Simulation summary

[r²SCAN] InGaZnO4 (amorphous), O atom (bonded to 2 In and 1 Ga at 1.85 to 2.22 Å), non-defective cell, melt-quench realization 8 (remark: such values missed their lab check; a learned potential made the glass): quadrupole coupling C_Q of ¹⁷O = 5.15 MHz, field-gradient asymmetry η = 0.38